DFT results

Crystal & Symmetry & Case & Method & Total energy per atom referenced to zero strain [meV per atom] & Average in-plane normal stress (+ tensile, − compressive) [GPa] \\
\hline
zinc-blende CdS & F-43m & -2% biaxial strain in the (001) plane & Stillinger-Weber (force field) & 7.721 & -2.558 \\